HfO2 (polar orthorhombic, No. 29) doped with La and Ta on 6.25% and 6.25% of the cation sites respectively, (001) epitaxial film, biaxial strain of 0%, alloy modelled by one Hf28La2Ta2O64 SQS, spatially uniform switching where the spacer layers turn polar and the polar layers turn into spacers; r²SCAN (remark: not checked against measurements); energy of the polarization-reversed state with respect to the starting state, for a fixed dopant arrangement -3.9 meV per formula unit; switched charge density along c divided by two (Ps) 49.7 μC cm⁻²